Computed values

With RPBE, we obtain for a neutral gallium-on-aluminum antisite defect (Ga_Al) in GaAlPSb (R3m, no. 160) (cell size N_atoms = 28) a DOS near EF (about ±0.4 eV) of 0.045 states/eV per atom.